Relaxed structures from a DFT study of Al(acac)Cl2 adsorbed on Al/Cu-terminated θ-CuAl2(101)

They can include metastable forms and reference structures, such as a clean host or a free molecule. Learned potentials proposed many of the starting structures, and made any amorphous part.

A slab (Al65C5Cl2Cu32H7O2), relaxed in rev-vdW-DF2 with the first 40 atoms held:
113
Lattice="14.366 0 0 -5.9777 13.0633 0 0 0 25" pbc="T T F"
Al 4.841 0.175 6
Al 9.481 1.808 6
Al -0.245 3.441 6
Al 4.395 5.074 6
Al 9.035 6.707 6
Al -0.691 8.339 6
Al 3.949 9.972 6
Al 8.589 11.605 6
Cu 0.677 1.055 6.348
Cu 5.317 2.688 6.348
Cu 9.958 4.321 6.348
Cu 0.232 5.954 6.348
Cu 4.872 7.587 6.348
Cu 9.512 9.22 6.348
Cu -0.214 10.852 6.348
Cu 4.426 12.485 6.348
Al 12.49 0.901 6.696
Al 2.764 2.534 6.696
Al 7.404 4.167 6.696
Al -2.322 5.8 6.696
Al 2.318 7.433 6.696
Al 6.958 9.066 6.696
Al -2.768 10.699 6.696
Al 1.872 12.332 6.696
Al 7.045 1.556 7.896
Al 11.685 3.189 7.896
Al 1.959 4.822 7.896
Al 6.599 6.455 7.896
Al -3.127 8.088 7.896
Al 1.513 9.721 7.896
Al 6.153 11.353 7.896
Al -3.573 12.986 7.896
Cu 4.492 1.402 8.244
Cu 9.132 3.035 8.244
Cu -0.594 4.668 8.244
Cu 4.046 6.301 8.244
Cu 8.686 7.934 8.244
Cu -1.04 9.567 8.244
Cu 3.6 11.2 8.244
Cu 8.24 12.833 8.244
Al 10.033 0.638 8.594
Al 0.316 2.297 8.585
Al 4.965 3.917 8.578
Al 9.62 5.529 8.647
Al -0.141 7.183 8.58
Al 4.478 8.805 8.575
Al 9.12 10.444 8.584
Al -0.61 12.083 8.598
Al 2.755 2.511 9.739
Al 6.927 8.985 9.712
Al -2.796 10.639 9.725
Al 12.475 0.908 9.761
Al 7.384 4.115 9.762
Al -2.286 5.747 9.815
Al 2.295 7.39 9.764
Al 1.833 12.277 9.764
Cu 8.25 1.724 10.132
Cu 3.204 5.022 10.115
Cu 7.833 6.613 10.146
Cu -1.903 8.274 10.144
Cu 2.723 9.893 10.147
Cu 3.598 0.127 10.198
Cu -1.425 3.375 10.21
Cu 7.371 11.548 10.176
Al 5.709 1.538 10.517
Al 10.331 3.187 10.492
Al 0.644 4.797 10.522
Al 5.286 6.416 10.502
Al 9.903 8.059 10.484
Al 0.174 9.714 10.514
Al 4.791 11.293 10.515
Al 0.984 0.03 10.55
Al 9.918 0.575 11.622
Al -0.197 7.139 11.619
Al 9.069 10.375 11.595
Al 4.89 3.857 11.656
Al 9.529 5.488 11.708
Al 4.398 8.708 11.658
Al -0.667 12.029 11.66
Al 0.185 2.343 11.915
Cu 2.406 3.649 11.947
Cu 6.512 10.071 11.935
Cu 7.411 0.352 12.037
Cu 11.928 2.018 12.009
Cu 6.997 5.235 12.04
Cu -2.779 6.894 11.992
Cu 1.887 8.521 12.043
Cu -3.196 11.733 11.956
Al 6.953 7.719 12.346
Al -2.801 9.372 12.35
Al 6.494 12.648 12.255
Al 2.618 1.211 12.409
Al 7.423 2.848 12.352
Al 2.32 6.126 12.358
Al 1.855 11.024 12.36
Al 12.092 4.472 12.464
O 0.231 1.986 13.775
O 7.125 12.841 13.987
C 1.412 1.209 14.194
Al 12.855 1.644 14.207
Cl -1.234 4.923 14.34
H 7.519 10.249 14.541
C 8.254 12.264 14.616
C -4.937 12.924 14.674
H 2.427 3.006 14.868
H -4.135 12.403 15.207
C 2.142 2.018 15.262
C 7.95 10.962 15.267
H 3.055 1.496 15.587
H 8.853 10.517 15.704
H 1.491 2.168 16.141
H 7.197 11.104 16.061
Cl 12.236 1.877 16.217

A slab (Al65C5Cl2Cu32H7O2), relaxed in rev-vdW-DF2 with the first 40 atoms held:
113
Lattice="14.366 0 0 -5.9777 13.0633 0 0 0 25" pbc="T T F"
Al 4.841 0.175 6
Al 9.481 1.808 6
Al -0.245 3.441 6
Al 4.395 5.074 6
Al 9.035 6.707 6
Al -0.691 8.339 6
Al 3.949 9.972 6
Al 8.589 11.605 6
Cu 0.677 1.055 6.348
Cu 5.317 2.688 6.348
Cu 9.958 4.321 6.348
Cu 0.232 5.954 6.348
Cu 4.872 7.587 6.348
Cu 9.512 9.22 6.348
Cu -0.214 10.852 6.348
Cu 4.426 12.485 6.348
Al 12.49 0.901 6.696
Al 2.764 2.534 6.696
Al 7.404 4.167 6.696
Al -2.322 5.8 6.696
Al 2.318 7.433 6.696
Al 6.958 9.066 6.696
Al -2.768 10.699 6.696
Al 1.872 12.332 6.696
Al 7.045 1.556 7.896
Al 11.685 3.189 7.896
Al 1.959 4.822 7.896
Al 6.599 6.455 7.896
Al -3.127 8.088 7.896
Al 1.513 9.721 7.896
Al 6.153 11.353 7.896
Al -3.573 12.986 7.896
Cu 4.492 1.402 8.244
Cu 9.132 3.035 8.244
Cu -0.594 4.668 8.244
Cu 4.046 6.301 8.244
Cu 8.686 7.934 8.244
Cu -1.04 9.567 8.244
Cu 3.6 11.2 8.244
Cu 8.24 12.833 8.244
Al 10.032 0.636 8.589
Al 0.31 2.282 8.58
Al 4.968 3.918 8.602
Al 9.568 5.551 8.6
Al -0.154 7.168 8.593
Al 4.502 8.807 8.587
Al 9.167 10.462 8.579
Al -0.594 12.079 8.586
Al 2.746 2.498 9.727
Al -2.347 5.758 9.748
Al 2.281 7.366 9.726
Al 6.948 9.064 9.697
Al 1.838 12.272 9.739
Al 12.474 0.864 9.758
Al 7.381 4.114 9.803
Al -2.78 10.651 9.771
Cu 3.634 0.106 10.15
Cu 8.252 1.699 10.096
Cu -1.451 3.362 10.13
Cu 2.732 9.896 10.139
Cu 7.388 11.546 10.131
Cu 3.247 4.992 10.241
Cu -1.889 8.261 10.153
Cu 7.837 6.672 10.267
Al 10.369 3.134 10.501
Al 0.639 4.841 10.51
Al 5.338 6.334 10.518
Al 9.936 8.096 10.52
Al 0.19 9.658 10.507
Al 4.81 11.388 10.494
Al -4.898 12.947 10.516
Al 5.65 1.627 10.598
Al 4.438 8.786 11.547
Al 9.659 5.487 11.56
Al -0.662 11.996 11.622
Al 9.939 0.613 11.687
Al 0.2 2.202 11.653
Al -0.137 7.096 11.715
Al 9.04 10.376 11.708
Cu 7.416 0.304 12.008
Cu 12.06 1.998 12.035
Cu 2.247 3.606 11.97
Al 4.823 3.861 12.026
Cu 1.92 8.469 11.997
Cu 6.513 10.218 11.978
Cu -3.197 11.783 12.039
Cu 7.177 5.182 12.132
Cu -2.675 6.896 12.05
Al 2.764 1.237 12.322
Al 7.567 2.756 12.265
Al 12.176 4.511 12.334
Al 6.892 7.883 12.34
Al 1.847 10.992 12.322
Al 2.889 6.263 12.425
Al -2.752 9.4 12.359
Al 6.532 12.687 12.356
O 4.013 6.041 13.939
C 4.725 4.724 14.018
O 6.448 7.289 14.089
C 6.154 4.892 14.315
C 7.009 5.977 14.262
H 9.05 6.68 14.418
H 2.961 3.701 14.732
H 6.621 3.975 14.688
Cl 3.957 9.257 14.81
C 8.348 6.008 14.936
H 4.476 2.831 15.03
C 4.013 3.831 15.023
H 8.794 5.004 14.97
Al 4.826 7.33 14.957
H 4.056 4.246 16.042
H 8.224 6.379 15.968
Cl 5.114 6.71 16.962

A slab (Al65C5Cl2Cu32H7O2), relaxed in rev-vdW-DF2 with the first 40 atoms held:
113
Lattice="14.366 0 0 -5.9777 13.0633 0 0 0 25" pbc="T T F"
Al 4.841 0.175 6
Al 9.481 1.808 6
Al -0.245 3.441 6
Al 4.395 5.074 6
Al 9.035 6.707 6
Al -0.691 8.339 6
Al 3.949 9.972 6
Al 8.589 11.605 6
Cu 0.677 1.055 6.348
Cu 5.317 2.688 6.348
Cu 9.958 4.321 6.348
Cu 0.232 5.954 6.348
Cu 4.872 7.587 6.348
Cu 9.512 9.22 6.348
Cu -0.214 10.852 6.348
Cu 4.426 12.485 6.348
Al 12.49 0.901 6.696
Al 2.764 2.534 6.696
Al 7.404 4.167 6.696
Al -2.322 5.8 6.696
Al 2.318 7.433 6.696
Al 6.958 9.066 6.696
Al -2.768 10.699 6.696
Al 1.872 12.332 6.696
Al 7.045 1.556 7.896
Al 11.685 3.189 7.896
Al 1.959 4.822 7.896
Al 6.599 6.455 7.896
Al -3.127 8.088 7.896
Al 1.513 9.721 7.896
Al 6.153 11.353 7.896
Al -3.573 12.986 7.896
Cu 4.492 1.402 8.244
Cu 9.132 3.035 8.244
Cu -0.594 4.668 8.244
Cu 4.046 6.301 8.244
Cu 8.686 7.934 8.244
Cu -1.04 9.567 8.244
Cu 3.6 11.2 8.244
Cu 8.24 12.833 8.244
Al 10.043 0.653 8.581
Al 0.29 2.275 8.583
Al 4.947 3.912 8.587
Al 9.589 5.544 8.584
Al -0.135 7.169 8.598
Al 4.515 8.824 8.58
Al 9.145 10.44 8.59
Al -0.58 12.063 8.612
Al 2.739 2.459 9.721
Al 2.305 7.418 9.734
Al 1.869 12.313 9.739
Al 12.468 0.847 9.772
Al 7.386 4.13 9.761
Al -2.35 5.745 9.771
Al 6.941 9.021 9.76
Al -2.788 10.639 9.764
Cu 3.641 0.079 10.147
Cu 8.277 1.748 10.137
Cu 7.83 6.63 10.147
Cu -1.897 8.26 10.148
Cu 7.381 11.526 10.149
Cu -1.465 3.358 10.15
Cu 3.19 5.011 10.175
Cu 2.746 9.93 10.156
Al 5.721 1.528 10.491
Al 10.355 3.17 10.511
Al 0.606 4.774 10.522
Al 5.274 6.454 10.517
Al 9.918 8.058 10.512
Al 0.196 9.712 10.523
Al 4.83 11.338 10.518
Al -4.894 12.933 10.504
Al 0.221 2.186 11.637
Al 4.892 3.847 11.62
Al -0.196 7.136 11.623
Al 9.945 0.593 11.659
Al 9.514 5.491 11.657
Al 4.429 8.775 11.653
Al 9.072 10.37 11.658
Al -0.627 12.019 11.684
Cu 2.339 3.557 11.947
Cu 7.418 0.365 11.99
Cu 12.059 1.98 12.042
Cu 6.98 5.255 12.042
Cu -2.732 6.878 12.037
Cu 1.925 8.526 11.98
Cu 6.541 10.153 12.041
Cu -3.176 11.761 12.034
Al 2.76 1.19 12.326
Al 7.397 2.857 12.345
Al 2.306 6.117 12.306
Al 6.972 7.764 12.336
Al 12.024 4.481 12.362
Al -2.752 9.377 12.357
Al 1.978 11.065 12.391
Al 6.5 12.654 12.362
O 2.759 6.335 14.125
Al 2.535 8.38 14.311
H 2.765 3.678 14.424
Cl 2.703 10.916 14.529
C 3.281 5.621 15.132
O 4.211 8.379 15.061
C 2.702 4.28 15.357
H 1.627 4.382 15.58
C 4.804 7.466 15.749
H 6.767 8.258 15.656
C 4.309 6.149 15.887
Cl 1.051 8.195 15.863
H 3.202 3.744 16.172
C 6.066 7.889 16.424
H 4.776 5.504 16.629
H 6.537 7.075 16.986
H 5.859 8.739 17.092

A slab (Al65C5Cl2Cu32H7O2), relaxed in rev-vdW-DF2 with the first 40 atoms held:
113
Lattice="14.366 0 0 -5.9777 13.0633 0 0 0 25" pbc="T T F"
Al 4.841 0.175 6
Al 9.481 1.808 6
Al -0.245 3.441 6
Al 4.395 5.074 6
Al 9.035 6.707 6
Al -0.691 8.339 6
Al 3.949 9.972 6
Al 8.589 11.605 6
Cu 0.677 1.055 6.348
Cu 5.317 2.688 6.348
Cu 9.958 4.321 6.348
Cu 0.232 5.954 6.348
Cu 4.872 7.587 6.348
Cu 9.512 9.22 6.348
Cu -0.214 10.852 6.348
Cu 4.426 12.485 6.348
Al 12.49 0.901 6.696
Al 2.764 2.534 6.696
Al 7.404 4.167 6.696
Al -2.322 5.8 6.696
Al 2.318 7.433 6.696
Al 6.958 9.066 6.696
Al -2.768 10.699 6.696
Al 1.872 12.332 6.696
Al 7.045 1.556 7.896
Al 11.685 3.189 7.896
Al 1.959 4.822 7.896
Al 6.599 6.455 7.896
Al -3.127 8.088 7.896
Al 1.513 9.721 7.896
Al 6.153 11.353 7.896
Al -3.573 12.986 7.896
Cu 4.492 1.402 8.244
Cu 9.132 3.035 8.244
Cu -0.594 4.668 8.244
Cu 4.046 6.301 8.244
Cu 8.686 7.934 8.244
Cu -1.04 9.567 8.244
Cu 3.6 11.2 8.244
Cu 8.24 12.833 8.244
Al 10.025 0.646 8.585
Al 0.321 2.268 8.586
Al 4.955 3.916 8.584
Al 9.612 5.549 8.605
Al -0.15 7.187 8.587
Al 4.479 8.799 8.593
Al 9.148 10.441 8.595
Al -0.565 12.09 8.576
Al 12.463 0.845 9.746
Al 7.389 4.126 9.742
Al 6.909 9.017 9.719
Al -2.768 10.673 9.724
Al 2.755 2.486 9.766
Al -2.333 5.764 9.821
Al 2.291 7.385 9.756
Al 1.854 12.277 9.77
Cu 3.646 0.101 10.142
Cu 8.269 1.726 10.149
Cu -1.439 3.339 10.116
Cu 3.2 4.996 10.14
Cu 7.372 11.535 10.14
Cu 7.851 6.659 10.204
Cu -1.901 8.293 10.235
Cu 2.744 9.889 10.154
Al 5.717 1.529 10.523
Al 10.383 3.104 10.489
Al 0.653 4.769 10.511
Al 5.292 6.469 10.538
Al 9.955 8.029 10.494
Al 0.198 9.713 10.521
Al 4.818 11.307 10.504
Al -4.892 12.98 10.497
Al 9.552 5.411 11.612
Al -0.128 7.112 11.577
Al 9.049 10.422 11.589
Al 9.954 0.563 11.65
Al 0.245 2.219 11.669
Al 4.893 3.871 11.652
Al 4.486 8.73 11.702
Al -0.665 12.011 11.692
Cu 7.427 0.351 12.042
Cu 12.086 1.939 12.027
Cu 2.367 3.613 12.034
Cu 7.001 5.269 12.001
Cu 1.938 8.516 12.045
Cu 6.527 10.122 11.987
Cu -3.18 11.776 11.987
Cu -2.66 6.854 12.143
Al 7.412 2.867 12.334
Al 12.096 4.408 12.291
Al 2.396 6.129 12.342
Al 6.481 12.623 12.33
Al 2.782 1.217 12.354
Al -2.919 9.4 12.443
Al 1.883 11.024 12.353
Al 7.477 7.927 12.474
C -2.987 7.401 14.109
O -3.422 8.847 14.148
O 8.398 7.893 14.171
C 10.31 6.495 14.565
C 8.967 6.653 14.606
H -0.937 7.954 14.588
H 7.101 5.58 14.654
Cl 8.751 11.159 14.712
H 10.678 5.544 14.965
H -1.356 6.271 14.974
C -1.737 7.303 14.971
Al 9.411 9.164 15.062
C 7.992 5.757 15.283
H 8.448 4.785 15.515
H -1.958 7.601 16.012
H 7.647 6.224 16.221
Cl 9.523 8.729 17.127
